Computed values

crystal; space group; system; functional; remark; isotropic hyperfine coupling constant of ¹⁷⁷Hf [MHz]; ¹⁷⁷Hf anisotropic hyperfine parameter b (A∥ = a + 2b) [MHz]
HZO (HfZrO4); No. 7; complex of a La dopant on a Hf site and a Mg dopant on a Hf site (La_Hf–Mg_Hf), polar orthorhombic phase, Hf and Zr in alternate (001) planes, charge 0, spin 1/2, about C1 symmetry, nucleus: Hf with 8 O at 2.04 to 2.58 Å, 2.58 Å from the atom with the most spin; DD-PBE0 on HSE06 geometries; "a lower, rearranged state exists; the isotropic part lacks core polarization"; -10.5; -0.46
zircon-type hafnium orthosilicate; -; complex of a N dopant on an O site and a P dopant on a Si site (N_O–P_Si), charge +1, spin 1/2, about Cs symmetry, nucleus: Hf with 7 O at 2.11 to 2.42 Å and 1 N at 2.32 Å, 2.32 Å from the atom with the most spin; r2SCAN on HSE06 geometries; the isotropic part lacks core polarization; -15.1; -0.61
monoclinic hafnia; No. 14; complex of a Nb dopant on a Hf site and a F interstitial defect (Nb_Hf–F_i), charge -1, spin 1/2, about C1 symmetry, nucleus: Hf with 7 O at 2.04 to 2.26 Å, 3.44 Å from the atom with the most spin; hybrid DFT (HSE06); "hardly checked against measurements for such a metal; the isotropic part lacks core polarization"; 13.1; -0.32